Formula; Symmetry; Functional; Result
triclinic C22H40N4; P-1; r2SCAN+rVV10; "electron DOS effective mass 11 m_e; conduction-band effective DOS at room temperature 9e+20 cm⁻³; energy separation to the next conduction band 2.54 eV; effective mass of a hole (m*h) 33 m_e; valence-band density-of-states effective mass 16 m_e; VB effective density of states at room temperature 1.6e+21 cm⁻³"
cubic LaLiPdSn; F-43m; hybrid DFT (HSE06); "theoretical minimum direct band gap 0.92 eV; theoretical band-gap energy (incl. SOC) 0.37 eV; theoretical minimum vertical band gap in the presence of SOC 0.88 eV"
rhombohedral Br8Sn3Sr; R-3m; r2SCAN+rVV10; "mh (∥ ab) 1.1 m_e; effective hole mass along the crystallographic c axis 1.6 m_e"
Rb4PaNp3O12; C2/m; DFT (r2SCAN); net spin moment 0.10 Bohr magnetons per atom
tetragonal Ir2PtSc3; P4/mmm; DFT (r2SCAN); volume per atom 16.9 Å³/atom
monoclinic Ag4SbSe4; C2/m; r2SCAN+rVV10; bulk modulus 22 GPa
tetragonal LaMgSn2; P4/mmm; DFT (r2SCAN); "unscreened plasma energy of the conduction electrons 6.25 eV; lowest principal unscreened plasma frequency 5.49 eV; lowest plasmon frequency 12.84 eV; negative of the ratio of the real to the imaginary part of the permittivity at 633 nm 0.61; total solar absorptance of an opaque surface 31 %; visible light transmission (VLT) through a 10 nm film 29 %"
monoclinic Co3Si5Tm2; C2/c; DFT (r2SCAN); "average Bader volume of Tm 13.9 Å3; average Bader volume of Co 13.9 Å3; average Bader volume of Si 14.6 Å3"
hexagonal Ga3Hf3Ti2; P6_3/mcm; DFT (r2SCAN); "per-atom electron population of the occupied Ga(4p) states 2.6; EF-referenced center of mass of the occupied Ga 4p partial DOS -2.10 eV"
orthorhombic Ca2Pd2Pt; Immm; DFT (r2SCAN); "average Bader volume of Ca 13.8 Å3; average Bader volume of Pd 23.8 Å3; average Bader volume of Pt 28.8 Å3"
C34H28Cl4Cu2N2O8; P-1; r2SCAN+rVV10 shifted to the HSE06 gap; "threshold energy for direct absorption of 1 per micrometer 4.54 eV; theoretical absorption onset energy minus bandgap 0.53 eV; threshold energy for direct absorption of 10 per micrometer 5.20 eV; direct absorption coefficient at 589 nm 0.00 per μm; ideal solar cell efficiency for a 0.5 μm thick absorber with direct absorption only 0.0 %"
ScZrIrPt; F-43m; DFT (r2SCAN); formation energy from the elements -1.05 eV/atom
trigonal AgBaCl6Tl; P312; hybrid DFT (HSE06); theoretical Eg 2.40 eV
orthorhombic BaIn3Sn; Cmcm; DFT (r2SCAN); "unscreened plasma energy of the conduction electrons 4.40 eV; lowest principal unscreened plasma frequency 2.00 eV; lowest plasmon frequency 10.65 eV; negative of the ratio of the real to the imaginary part of the permittivity at 633 nm 0.01; total solar absorptance of an opaque surface 37 %; visible light transmission (VLT) through a 10 nm film 16 %"
tetragonal CdHg3S4; I-42m; r2SCAN+rVV10; "average Bader volume of Hg 25.1 Å3; average Bader volume of Cd 20.6 Å3; average Bader volume of S 26.9 Å3"
triclinic CaF6Sn2; P-1; hybrid DFT (HSE06); "theoretical minimum direct band gap 4.37 eV; theoretical band-gap energy (incl. SOC) 4.28 eV; theoretical minimum vertical band gap in the presence of SOC 4.36 eV"